At the PBEsol level, the trirutile ZnTa$_2$O$_6$ (100) surface (d$_{slab}$ = 7.1 Å) shows an ionization energy of 7.45 eV.
According to mBEEF, the HfWO$_4$ (110) surface (I4$_1$md, no. 109) (d$_{slab}$ = 9.6 Å) has an ionization energy of 4.52 eV.
At the MS0 level, the SrAg$_2$SeTe (11$\bar{2}$0) surface (P3m1, no. 156) (d$_{slab}$ = 9.0 Å) shows an ionization energy of 4.41 eV.
According to HSE06+D3, a sheet of Zr2Se3Te (C2/m) (1 layer) has an ionization energy of 5.51 eV.